Calculated properties

Formula	Case	Method	Remark	T_max of the ALD window (temperature scan from 50 to 400 °C) [°C]
thermal ALD of Ir on Ir(111) from IrH(PF3)4, then O2, then H2	doses: 10 Pa for 2 s then 100 Pa for 10 s then 100 Pa for 10 s, with 5 s purges	a mean-field microkinetic model on optB88-vdW//rev-vdW-DF2 (worse than guessing on published processes)	this model missed its lab check; the window has gaps; near this end, the outcome rests on a by-product's vapour pressure, which is very unsure; near this end, growth that counts as self-limited may still rise with the dose	300